{"compound": "amorphous Si3N4 with 4.3×10¹⁴ cm⁻² NH2 and 4.3×10¹⁴ cm⁻² NH", "system": "reaction NH2* + APTES → C9H22NO3Si* + NH3 (APTES = (3-aminopropyl)triethoxysilane), 1.16 nm² cell, gas at 10 Pa", "method": "transition-state theory on ωB97M-V//r²SCAN+rVV10", "remark": "r2SCAN+rVV10 missed its lab check on sticking probabilities; crowded by its periodic images; its edge-sharing tetrahedra may be unusually reactive; one patch of a glass that a learned potential made; the slab has a lower form; with estimated vibrations", "lg(r_net / s⁻¹) per site, competing pathways excluded, T = 150 °C": -7.7, "lg(r_net / s⁻¹) per site, competing pathways excluded, T = 250 °C": -6.8, "lg(r_net / s⁻¹) per site, competing pathways excluded, T = 350 °C": -6.1, "lg(r_net / s⁻¹) per site, competing pathways excluded, T = 450 °C": -5.6}
{"compound": "bare TiN(100) surface", "system": "reaction MoO2Cl2 → MoO2Cl* + Cl* at a full inhibitor layer of 1,3-dimethylimidazol-2-ylidene (bound by IMe → C5H7N2* + ½ H2; 3.4 per nm²), less one molecule per cell,, 1.78 nm² cell, gas at 10 Pa", "method": "transition-state theory on optB88-vdW//r²SCAN+rVV10", "remark": "not checked against measurements; its electronic state is in doubt; the product can fall back, so it assumes a further step that takes 1 s; with estimated vibrations", "lg(r_net / s⁻¹) per site, competing pathways excluded, T = 250 °C": -6.6, "lg(r_net / s⁻¹) per site, competing pathways excluded, T = 400 °C": -4.9, "lg(r_net / s⁻¹) per site, competing pathways excluded, T = 550 °C": -3.8}
{"compound": "clean (110) surface of tungsten", "system": "reaction ZrCl4 → ZrCl3* + Cl* at a full inhibitor layer of butanethiol (bound by BuSH → C4H9* + S* + ½ H2; 2.7 per nm²), less one molecule per cell,, 1.48 nm² cell, gas at 10 Pa", "method": "transition-state theory on optB88-vdW//r²SCAN+rVV10", "remark": "not checked against measurements; no saddle was found; the product can fall back, so it assumes a further step that takes 1 s; the products lie above the transition state; with estimated vibrations", "lg(r_net / s⁻¹) per site, competing pathways excluded, T = 150 °C": -1.7, "lg(r_net / s⁻¹) per site, competing pathways excluded, T = 250 °C": -1.4, "lg(r_net / s⁻¹) per site, competing pathways excluded, T = 350 °C": -1.2}
{"compound": "clean (110) surface of molybdenum", "system": "reaction [C6H5N]H* + MoO2Cl2 → [C6H5N]MoO2Cl* + HCl at a full inhibitor layer of aniline (bound by aniline → C6H6N* + ½ H2; 2.6 per nm²), 1.54 nm² cell, gas at 10 Pa", "method": "transition-state theory on rev-vdW-DF2//r²SCAN+rVV10", "remark": "not checked against measurements; the adsorbed precursor is ionized, so this holds only at about one per cell; with estimated vibrations", "lg(r_net / s⁻¹) per site, competing pathways excluded, T = 250 °C": -7.8, "lg(r_net / s⁻¹) per site, competing pathways excluded, T = 400 °C": -6.3, "lg(r_net / s⁻¹) per site, competing pathways excluded, T = 550 °C": -5.3}
{"compound": "amorphous Al2O3 with 7.2×10¹⁴ OH/cm²", "system": "reaction CF3COOH → O2CCF3* + H*, 1.11 nm² cell, gas at 10 Pa", "method": "transition-state theory on r²SCAN+rVV10", "remark": "this method missed its lab check on sticking probabilities; one patch of a glass that a learned potential made; other bonds change too; the product can fall back, so it assumes a further step that takes 1 s; the product is barely a minimum; the slab has a lower form; with estimated vibrations", "lg(r_net / s⁻¹) per site, competing pathways excluded, T = 150 °C": -2.0, "lg(r_net / s⁻¹) per site, competing pathways excluded, T = 250 °C": -2.4, "lg(r_net / s⁻¹) per site, competing pathways excluded, T = 350 °C": -4.2, "lg(r_net / s⁻¹) per site, competing pathways excluded, T = 450 °C": -5.6}
{"compound": "amorphous SiO2 with 4.1×10¹⁴ OH/cm²", "system": "reaction WF6 → WF5* + F* (opening one of the surface's Si-O bonds), 1.45 nm² cell, gas at 10 Pa", "method": "transition-state theory on ωB97M-V//r²SCAN+rVV10", "remark": "r2SCAN+rVV10 missed its lab check on sticking probabilities; one patch of a glass that a learned potential made; the product can fall back, so it assumes a further step that takes 1 s; the slab has a lower form; with estimated vibrations", "lg(r_net / s⁻¹) per site, competing pathways excluded, T = 150 °C": -5.1, "lg(r_net / s⁻¹) per site, competing pathways excluded, T = 250 °C": -4.6, "lg(r_net / s⁻¹) per site, competing pathways excluded, T = 350 °C": -5.8, "lg(r_net / s⁻¹) per site, competing pathways excluded, T = 450 °C": -7.0}
{"compound": "clean (0001) surface of cobalt", "system": "reaction MoCp2H2 → MoH(C5H5)2* + H* (MoCp2H2 = bis(cyclopentadienyl)dihydridomolybdenum), 0.84 nm² cell, gas at 10 Pa", "method": "transition-state theory on rev-vdW-DF2//r²SCAN+rVV10", "remark": "this method missed its lab check on sticking probabilities; assumes that the H is carried off; crowded by its periodic images; the adsorbed molecule has a nearly broken bond", "lg(r_net / s⁻¹) per site, competing pathways excluded, T = 150 °C": 4.2, "lg(r_net / s⁻¹) per site, competing pathways excluded, T = 250 °C": 4.2, "lg(r_net / s⁻¹) per site, competing pathways excluded, T = 350 °C": 4.1, "lg(r_net / s⁻¹) per site, competing pathways excluded, T = 450 °C": 4.1}
{"compound": "hydroxylated m-ZrO2(-111) with 4.5 bridging OH/nm²", "system": "reaction C4H10O3P* + H2O → BuPO3H2 + OH* at a full inhibitor layer of butylphosphonic acid (bound by BuPO3H2 + OH* → PC4H10O3* + H2O; 4.5 per nm²), 1.33 nm² cell, gas at 10 Pa", "method": "transition-state theory on HSE06-D3(BJ)//r²SCAN+rVV10", "remark": "r2SCAN+rVV10 missed its lab check on layers' densities and losses; a higher saddle may lie on the way; other bonds change too; the reference surface relaxed to a lower form", "lg(r_net / s⁻¹) per site, competing pathways excluded, T = 150 °C": -15.5, "lg(r_net / s⁻¹) per site, competing pathways excluded, T = 250 °C": -10.7, "lg(r_net / s⁻¹) per site, competing pathways excluded, T = 350 °C": -7.4, "lg(r_net / s⁻¹) per site, competing pathways excluded, T = 450 °C": -5.1}
{"compound": "bare Cu(111)", "system": "reaction Hf(NMe2)4 → Hf(NMe2)3* + NMe2* (Hf(NMe2)4 = tetrakis(dimethylamido)hafnium) at a full inhibitor layer of pyrrole (bound by pyrrole → C4H4N* + ½ H2; 4.0 per nm²), less one molecule per cell,, 1.48 nm² cell, gas at 10 Pa", "method": "transition-state theory on rev-vdW-DF2//r²SCAN+rVV10", "remark": "not checked against measurements; from a constrained structure, not a true saddle; the inhibitors move aside, over an unknown barrier; the product can fall back, so it assumes a further step that takes 1 s; with estimated vibrations", "lg(r_net / s⁻¹) per site, competing pathways excluded, T = 150 °C": -6.0, "lg(r_net / s⁻¹) per site, competing pathways excluded, T = 250 °C": -8.4, "lg(r_net / s⁻¹) per site, competing pathways excluded, T = 350 °C": -10.0}
{"compound": "bare Pt(111)", "system": "reaction Hf(NMe2)4 → C8H23HfN4* + H* (by C-H scission; Hf(NMe2)4 = tetrakis(dimethylamido)hafnium) at a full inhibitor layer of ethanol (bound by EtOH → C2H5O* + ½ H2; 4.2 per nm²), 1.67 nm² cell, gas at 10 Pa", "method": "transition-state theory on optB88-vdW//r²SCAN+rVV10", "remark": "not checked against measurements; assumes that the H is carried off; from a constrained structure, not a true saddle; the reference layer relaxed to a lower form; with estimated vibrations", "lg(r_net / s⁻¹) per site, competing pathways excluded, T = 150 °C": 3.9, "lg(r_net / s⁻¹) per site, competing pathways excluded, T = 250 °C": 2.3, "lg(r_net / s⁻¹) per site, competing pathways excluded, T = 350 °C": 1.0}
{"compound": "amorphous HfO2 with 6.7×10¹⁴ OH/cm²", "system": "reaction [C4H9S]* + Hf(MeCp)2Me2 → Me* + [C4H9S]Hf(MeCp)2Me (Hf(MeCp)2Me2 = dimethylbis(methylcyclopentadienyl)hafnium) at a full inhibitor layer of butanethiol (bound by BuSH + OH* → C4H9S* + H2O; 3.3 per nm²), less one molecule per cell,, 1.19 nm² cell, gas at 10 Pa", "method": "transition-state theory on optB88-vdW//r²SCAN+rVV10", "remark": "not checked against measurements; one patch of a glass that a learned potential made; with estimated vibrations", "lg(r_net / s⁻¹) per site, competing pathways excluded, T = 150 °C": -14.6, "lg(r_net / s⁻¹) per site, competing pathways excluded, T = 250 °C": -11.0, "lg(r_net / s⁻¹) per site, competing pathways excluded, T = 350 °C": -8.5}
{"compound": "Cu2O(100) with 5.6 bridging OH per 100 Å² (model for the native oxide on copper)", "system": "reaction O-H* + AlMe2(OiPr) → O-AlMe2* + iPrOH (AlMe2(OiPr) = isopropoxodimethylaluminium), 1.43 nm² cell, gas at 10 Pa", "method": "transition-state theory on r²SCAN+rVV10", "remark": "this method missed its lab check on sticking probabilities; includes a rearrangement of the surface", "lg(r_net / s⁻¹) per site, competing pathways excluded, T = 150 °C": 4.4, "lg(r_net / s⁻¹) per site, competing pathways excluded, T = 250 °C": 4.3, "lg(r_net / s⁻¹) per site, competing pathways excluded, T = 350 °C": 4.3, "lg(r_net / s⁻¹) per site, competing pathways excluded, T = 450 °C": 4.3}
{"compound": "clean (0001) surface of ruthenium", "system": "reaction HfCl4 → HfCl3* + Cl* at a full inhibitor layer of diethyl disulfide (bound by Et2S2 → 2 C2H5S*; 2.5 per nm²), less one molecule per cell,, 1.57 nm² cell, gas at 10 Pa", "method": "transition-state theory on optB88-vdW//r²SCAN+rVV10", "remark": "not checked against measurements; from a constrained structure, not a true saddle; the inhibitors move aside, over an unknown barrier; the product can fall back, so it assumes a further step that takes 1 s; with estimated vibrations", "lg(r_net / s⁻¹) per site, competing pathways excluded, T = 150 °C": -0.3, "lg(r_net / s⁻¹) per site, competing pathways excluded, T = 250 °C": -0.1, "lg(r_net / s⁻¹) per site, competing pathways excluded, T = 350 °C": 0.0}
{"compound": "H-passivated Si(110) with a single H bonded to every outermost Si atom", "system": "reaction Si-H* + PH2(tBu) → Si-PH2* + isobutane (PH2(tBu) = (tert-butyl)phosphine), 1.25 nm² cell, gas at 10 Pa", "method": "transition-state theory on HSE06-D3(BJ)//r²SCAN+rVV10", "remark": "r2SCAN+rVV10 missed its lab check on sticking probabilities; from a constrained structure, not a true saddle; with estimated vibrations", "lg(r_net / s⁻¹) per site, competing pathways excluded, T = 150 °C": -39.1, "lg(r_net / s⁻¹) per site, competing pathways excluded, T = 250 °C": -31.6, "lg(r_net / s⁻¹) per site, competing pathways excluded, T = 350 °C": -26.5, "lg(r_net / s⁻¹) per site, competing pathways excluded, T = 450 °C": -22.8}